r²SCAN run on O-vacancy defect near the interface of an amorphous HfO2 film on amorphous InGaZnO4, 1.5 Å into the amorphous HfO2 from interface 2, total charge 0, reaction: the O vacancy + H2 → 2 H on its cations (remark: one path at one site in one model; not checked against measurements) finished: reverse barrier = 1.03 eV